Calculated properties

We ran DFT (r2SCAN) on the H_i–P_Mo defect pair in Mo (Im-3m) (supercell, N_sites = 108) and found that its H–P separation in the most stable configuration found is 2.91 Å.